First-principles data

Crystal, Space group, Functional, Result
ScVMoO7, Pnma, r²SCAN+rVV10, crystallographic density Dx 3.13 g/cm³; decomposition energy ΔEd (compound minus competing phases) 48 meV per atom; energy of cohesion 6.21 eV atom⁻¹
Ni2FeSe3, Pmmn, r²SCAN+rVV10, crystallographic density Dx 6.06 g/cm³; decomposition energy ΔEd (compound minus competing phases) 58 meV per atom; energy of cohesion 4.10 eV atom⁻¹; Fermi-level density of states 0.69 per eV per atom
Ta2MoN5, C2/m, r2SCAN, crystallographic density Dx 8.74 g/cm³; decomposition energy ΔEd (compound minus competing phases) 90 meV per atom; energy of cohesion 6.61 eV atom⁻¹; Fermi-level density of states 0.22 per eV per atom
V3FeCoPd2Zn, P4mm, r2SCAN, crystallographic density Dx 8.58 g/cm³; decomposition energy ΔEd (compound minus competing phases) 81 meV per atom; energy of cohesion 4.35 eV atom⁻¹; Fermi-level density of states 0.56 per eV per atom